GaAl2P3 [Cc], uniaxial strain ε = +2% along [100] / HSE06 / maximum first-shell bond length around aluminum 2.388 Å / average Poisson strain -0.486 %
GaAlS3 [Cmc21], -0.75% biaxial strain in the (010) plane / HSE06+D3 / maximum first-shell bond length around aluminum 2.473 Å / lattice strain perpendicular to the (010) planes 0.487 %
beta-Mn-type Mo3Al2C, uniaxial strain ε = -1.6% along [111] / r2SCAN (remark: doubtful: a reported test of magnetic order or of stability may not show what is said of it) / maximum first-shell bond length around aluminum 2.966 Å
calcium titanate-type magnesium aluminum oxide, under biaxial strain of +3.6% in the (001) plane / r2SCAN / maximum first-shell bond length around aluminum 2.045 Å / lattice strain perpendicular to the (001) planes -1.704 %
In2Al2NAs3 [Pmm2], uniaxial strain ε = +2% along [001] / r2SCAN / maximum first-shell bond length around aluminum 1.908 Å / average Poisson strain -0.665 %
In3Al2P5 [C2/m], under biaxial strain of -2.4% in the (001) plane / r2SCAN / maximum first-shell bond length around aluminum 2.641 Å / lattice strain perpendicular to the (001) planes 1.941 %
Ru3Pd3Al5Sn [Cmm2], under biaxial strain of -1% in the (001) plane / r2SCAN / maximum first-shell bond length around aluminum 3.251 Å / lattice strain perpendicular to the (001) planes 0.917 %
In3AlSbP2As [Ima2], +2% biaxial strain in the (001) plane / HSE06 / maximum first-shell bond length around aluminum 2.648 Å / lattice strain perpendicular to the (001) planes -2.107 %
Ca2AlCrF10 [P-1], under an applied pressure of 3 GPa / HSE06 / maximum first-shell bond length around aluminum 1.853 Å / relative volume change -4.660 %
Al4NAs3 [Amm2], under an applied pressure of 6 GPa / r2SCAN / maximum first-shell bond length around aluminum 2.319 Å / relative volume change -5.898 %
Ni4Ru3Al [Pmmm], under biaxial strain of -0.75% in the (001) plane / r2SCAN / maximum first-shell bond length around aluminum 2.586 Å / lattice strain perpendicular to the (001) planes 0.897 %
Y2GaAl4Si [Amm2], under biaxial strain of -1.5% in the (001) plane / r2SCAN / maximum first-shell bond length around aluminum 3.274 Å / lattice strain perpendicular to the (001) planes 2.031 %
Ga2Al4N3P3 [Cm], under biaxial strain of -1% in the (100) plane / HSE06 / maximum first-shell bond length around aluminum 1.989 Å / lattice strain perpendicular to the (100) planes 0.723 %
Mg2AlSi2 [Immm], uniaxial strain ε = -1.6% along [010] / r2SCAN / maximum first-shell bond length around aluminum 2.535 Å / average Poisson strain 0.233 %
In3Al3Se2Te4 [Cm], under biaxial strain of -0.5% in the (001) plane / HSE06+D3 / maximum first-shell bond length around aluminum 2.727 Å / lattice strain perpendicular to the (001) planes 0.129 %
Al2GaPAs2 [Imm2] / PBEsol / maximum first-shell bond length around aluminum 2.459 Å